First-principles data

Al₁₂Co (Im-3)
functional: r2SCAN
reflectance (450 nm): 78 %
reflectance (550 nm): 78 %
reflectance (633 nm): 78 %
reflectance (650 nm): 78 %

ErRbSSe (R3m)
functional: r2SCAN+rVV10
remark: 4f levels left out
energy above hull: 6 meV/atom
density: 5.43 g/cm³

BaCa₂Cl₈Mn (P2/m)
functional: r2SCAN+U+rVV10
field gradient Vzz (Ba): 8.36 ×10²¹ V/m²
field gradient's asymmetry (Ba): 0.59
quadrupole coupling size (Ba): 47.7 MHz
highest NQR line (Ba): 25.2 MHz
field gradient Vzz (Ca): 1.13 ×10²¹ V/m²
field gradient's asymmetry (Ca): 0.16

C₈H₂₈AgBiBr₈N₄ (P-1)
functional: r2SCAN+rVV10
electrons per atom (filled shells, Br 4p): 5.6
band centre from the valence band top (filled shells, Br 4p): -2.24 eV

Ca₅Se₆Y (C2/m)
functional: r2SCAN+rVV10
elastic constant (C11): 109 GPa
elastic constant (C12): 28.6 GPa
elastic constant (C13): 38.5 GPa
elastic constant (C22): 110 GPa
elastic constant (C23): 38.8 GPa
elastic constant (C33): 98.9 GPa

BiBr₆Li₂Tl (R-3)
functional: r2SCAN+rVV10
elastic constant (C11): 33.1 GPa
elastic constant (C12): 11.8 GPa
elastic constant (C13): 9.7 GPa
elastic constant (C33): 20.6 GPa
elastic constant (C44): 6.5 GPa
elastic constant (C14): -1.0 GPa

AgY₄ (I4/mmm)
functional: r2SCAN
net magnetic moment: 0.0 μB per atom

CoZn₄Zr (Pmma)
functional: r2SCAN
mean Bader basin volume (Zr): 15.4 Å³
mean Bader basin volume (Co): 14.2 Å³
mean Bader basin volume (Zn): 14.9 Å³

Cr₂Ge₂Th (I4/mmm)
functional: r2SCAN+SOC
orbital moments (spins along c, Cr): -0.028 μB
orbital moments (spins along a, Cr): -0.030 μB

AlCuSSe (I2₁2₁2₁)
functional: r2SCAN
electron mass (along c): 0.25 m_e
electron mass (along b): 0.25 m_e
electron mass (along a): 0.25 m_e

Cu9Al4 (P-43m)
functional: r2SCAN
mean Bader basin volume (Cu): 14.4 Å³
mean Bader basin volume (Al): 7.6 Å³

Nb₂Si₂Ti (P4/mbm)
functional: r2SCAN
volume: 16 Å³ per atom

NpPtRbS₃ (Cmcm)
functional: r2SCAN+rVV10
states at the Fermi level: 0.28 per eV per atom

Ag₄CaIn (F-43m)
functional: r2SCAN
reflectance (450 nm): 68 %
reflectance (550 nm): 75 %
reflectance (633 nm): 73 %
reflectance (650 nm): 73 %

AuBaCoP (P4/nmm)
functional: r2SCAN
bulk modulus: 75 GPa

CuLa₂Ni (Amm2)
functional: r2SCAN
mean Bader basin volume (La): 25.6 Å³
mean Bader basin volume (Ni): 22.9 Å³
mean Bader basin volume (Cu): 22.3 Å³